Computed values

Crystal & System & Theory & Remark & ETS relative to neutral site + HCl(g) [eV] \\
\hline
non-defective Al-O bond near the Al₂O₃-on-In₀.₅Ga₀.₅As(001) interface (As-terminated) & 1.0 Å into the amorphous Al2O3 from interface 1, the upper As-terminated (001) face of In0.5Ga0.5As against Al2O3, total charge 0, reaction: Al-O + HCl → Al-Cl + H-O & HISS & one path at one site in one model; the bonds that change differ from those named; an end point may not be fully relaxed; more than one step, with one saddle converged; not checked against measurements & 2.32 \\